When Zr2Ta2Pt4SiGe3 (space group Pm) (1 + 1 superlattice) is calculated with DFT-PBEsol, the ΔHf is -0.82 eV/atom.
We ran MACE-MPA-0 (machine-learned potential) on ordered Pd2AgZn0.5Hg0.5 (space group Pmmm, #47) ((3+3) SL) and found that its ΔHf is -0.22 eV/atom.
We ran WC on TiCoPtAl (space group Pmma) (remark: doubtful: it includes the strain energy of another functional's geometry) and found that its ΔHf is -0.67 eV/atom.
We ran DFT-r2SCAN on Ta2W (space group P4/mmm) and found that its ΔHf is -0.06 eV/atom.
When InNi2Cu2Sb (space group Imm2, #44) ((1+1) SL) is calculated with DFT-PBEsol, the ΔHf is 0.03 eV/atom.
We ran r2SCAN+SOC on AlZn2La4 (space group R-3m, #166) (remark: doubtful: it includes the strain energy of another functional's geometry) and found that its ΔHf is -0.24 eV/atom.
We ran DFT-PBEsol on ordered MnCoSi0.5Ge0.5 (space group P-6m2, #187) ((1+1) SL) and found that its ΔHf is -0.35 eV/atom.
When ordered PdAl0.5Ga0.5 (space group P4/mmm, #123) ((2+2) SL) is calculated with DFT-PBEsol, the ΔHf is -0.75 eV/atom.
When ordered K0.5Na0.5NbO3 (space group P4/mmm, #123) ((1+1) SL) is calculated with DFT-PBEsol, the ΔHf is -2.58 eV/atom.
When Al2Cu2Co (space group Imm2, #44) is calculated with PET-OMat-S (machine-learned potential), the ΔHf is -0.16 eV/atom.
In the lab, RbBrCl2 (phase not stated) shows a formation enthalpy of -116.2 kcal/mol, or -1.26 eV/atom (298 K). When RbBrCl2 (space group R-3m, #166) is calculated with SevenNet-l3i5 (machine-learned potential), the ΔHf is -1.11 eV/atom.
When W3V (space group Immm, #71) is calculated with SevenNet-0 (machine-learned potential), the ΔHf is -0.14 eV/atom.
When ordered MnAl0.5In0.25Ga0.25 (space group P4/mmm, #123) ((1+1) SL) is calculated with DFT (LDA) (remark: doubtful: it includes the strain energy of another functional's geometry), the ΔHf is -0.07 eV/atom.
When Hf2As (space group I4/mmm, #139) is calculated with PET-OMAD-S (machine-learned potential), the ΔHf is -0.75 eV/atom.
In experiments on Mo3Ge (Pm-3n), the formation enthalpy is -21 kJ/mol. We ran DFT-HSE06 on A15 Mo3Ge and found that its ΔHf is -0.17 eV/atom.
When PdAuSn8 (space group P2/c) (2 + 2 superlattice) is calculated with DFT-r2SCAN, the ΔHf is -0.06 eV/atom.
When WVLa2N4 (space group Pmmm, #47) ((3+3) SL) is calculated with DFT-PBEsol, the ΔHf is -1.23 eV/atom.
When Pd2Pt2W (space group C2/m, #12) is calculated with WC (remark: doubtful: it includes the strain energy of another functional's geometry), the ΔHf is -0.24 eV/atom.
When AgRuRh2Co2 (space group Pmm2) (1 + 1 superlattice) is calculated with DFT (LDA) (remark: doubtful: it includes the strain energy of another functional's geometry), the ΔHf is 0.29 eV/atom.
We ran MACE-MPA-0 (machine-learned potential) on Cr4NbHf (space group F-43m, #216) and found that its ΔHf is -0.10 eV/atom.
When Sn2In2Ir (space group Aea2, #41) ((1+1) SL) is calculated with DFT (LDA) (remark: doubtful: it includes the strain energy of another functional's geometry), the ΔHf is -0.16 eV/atom.
When AgCuCs3I (space group Pmma, #51) ((2+2) SL) is calculated with DFT-PBEsol, the ΔHf is -0.31 eV/atom.
When Ga2Ni3Ta (space group P4/mmm, #123) is calculated with DFT-PBEsol, the ΔHf is -0.37 eV/atom.
When PbAuY2 (space group P21/m, #11) is calculated with AM05 (remark: doubtful: it includes the strain energy of another functional's geometry), the ΔHf is -0.68 eV/atom.
When PtAg2 (space group P-3m1, #164) is calculated with RPA@r2SCAN, the ΔHf is -0.01 eV/atom.
When indium(I) selenide (space group R-3m, #166) is calculated with PET-MAD-S 1.6 (machine-learned potential), the ΔHf is -0.38 eV/atom.
When B4SbAsP2 (space group Pm, #6) ((1+1) SL) is calculated with DFT-r2SCAN, the ΔHf is -0.10 eV/atom.
When AuAgC2O6 (space group R32, #155) ((2+2) SL) is calculated with DFT-r2SCAN, the ΔHf is -0.80 eV/atom.
When SnInAu2 (space group P-6m2, #187) ((1+1) SL) is calculated with WC, the ΔHf is -0.14 eV/atom.
We ran PET-OMat-S (machine-learned potential) on ordered Hf0.5Ti0.5In0.5Al0.5 (space group P4mm, #99) and found that its ΔHf is -0.27 eV/atom.
We ran DFT (LDA) on Al2ScLaO6 (space group P4/mmm, #123) ((2+2) SL) (remark: doubtful: it includes the strain energy of another functional's geometry) and found that its ΔHf is -3.48 eV/atom.
When Au3Mg (space group Pmmn, #59) is calculated with DFT-PBEsol, the ΔHf is -0.42 eV/atom.